Simulation summary

When O diffusion along the Σ7 (111) twist grain boundary in fcc Cu is calculated with RPBE (remark: the same calculation in r2SCAN missed its lab check), the O_i migration barrier, [3-2-1] direction is 0.76 eV and the O_i migration barrier, [14-5] direction is 0.76 eV.

When O diffusion along the coincidence interface of Mo(110) with N-terminated wurtzite AlN(000-1) (matched at 6:5 surface cells, rotated by 19.5°, AlN strained by 1.4% and -0.6%) is calculated with r²SCAN (remark: this method missed its lab check; an idealized interface), the O_i migration barrier, [-111] direction is 1.88 eV and the O_i migration barrier, [1-12] direction is 1.88 eV.